DFT results

| Formula | Space group | Case | Theory | Remark | Result |
|---|---|---|---|---|---|
| 4H-SiC(0001), with one OH on each top Si atom | - | ordered monolayer of the aminosilane C10H17NSi (O-H* + R-SiMe2(NMe2) → O-SiMe2R* + HNMe2, R = phenyl) | BEEF-vdW on rev-vdW-DF2 geometries | this kind of calculation missed its lab check; on the hexagonally stacked one of this polytype's two terraces; at one density or more, the reference surface relaxed to a lower form | most favourable monolayer density in terms of energy per molecule (of 2.04, 2.44 and 3.05) 2.04 molecules/nm² |
| Si diffusion along the Σ7 (21-30)[0001] symmetric tilt grain boundary in hcp Ru | - | - | r²SCAN | this method missed its lab check | activation energy for diffusion along [0001] (including any defect formation energy) 1.92 eV; activation energy for diffusion along [45̄10] (including any defect formation energy) 3.92 eV |
| GaF3(01-12) with one added GaF3 unit | - | reaction Ga* + 3 F* + Si(CH3)3(OCH3)(g) → GaF2(OCH3)(g) + SiF(CH3)3(g) at the added Ga atom (originally bonded to 6 F), 2.01 nm² cell | rev-vdW-DF2//r2SCAN+rVV10 | r2SCAN+rVV10 missed its lab check on which materials etch | overall reaction energy per atom removed 1.83 eV |
| a parallel bilayer of CdCl2 on SnSe2 in AbC CaB stacking | - | sites lettered from the bottom, anions in capitals, strained to a common lattice | HSE06-D3(BJ) on r2SCAN+rVV10 geometries | not checked against measurements | potential step ΔV (upper minus lower vacuum) 39.7 mV |
| vacant O site near the boundary between Al₂SiO₅ and GaN(0001) | - | 2.4 Å into the amorphous Al2SiO5 from interface 1, the Ga face, (0001), of GaN against Al2SiO5, total charge 0, reaction: Si-Si + H2 → Si-H + H-Si | r2SCAN+rVV10 + transition-state theory with a kT/h prefactor | one path at one site in one model; not checked against measurements | log10 of the ZPE-corrected reverse rate constant in s⁻¹ at 125 °C -16.2; log10 of the ZPE-corrected reverse rate constant in s⁻¹ at 400 °C -4.1 |
| elementary step MoO₂(acac)2(ads) → MoO(acac)2(ads) + O(ads) on B-precovered Mo(110) (24.0 B per nm²) | - | 1.75 nm² cell, acac: acetylacetonate | harmonic transition-state theory on rev-vdW-DF2 | this method missed its lab check on clean surfaces' barriers; a ligand has nearly left the adsorbed molecule; the barrier may be too high, as the path starts above the reactants' lowest state; the search may have missed a lower arrangement of the layer; may be too fast, as any rise to the separated fragments isn't counted | log10(k_f/s⁻¹) at 200 °C -2.4; log10(k_f/s⁻¹) at 300 °C 0.2; log10(k_f/s⁻¹) at 400 °C 2.1 |
| reaction CoCp2* → Co(cyclo[CCHCHCHCH])(Cp)* + H* on Co/Si-terminated CoSi(100) precovered with 3.8 I per nm² | - | 1.56 nm² cell | harmonic transition-state theory on optB88-vdW//rev-vdW-DF2 | the same calculation in rev-vdW-DF2 missed its lab check on clean surfaces' barriers; the search may have missed a lower arrangement of the layer; may be too fast, as any rise to the separated fragments isn't counted | log10(k_f/s⁻¹) at 200 °C 10.1; log10(k_f/s⁻¹) at 300 °C 10.6; log10(k_f/s⁻¹) at 400 °C 10.9 |
| Mo₂C | Pbcn, No. 60 | vacancy-assisted Cd migration, on Mo's site, paired with a vacancy of Mo, axes a < c < b | PBEsol on r2SCAN geometries | not checked against measurements | E_b(solute–vacancy), with E_b > 0 for attraction 0.61 eV |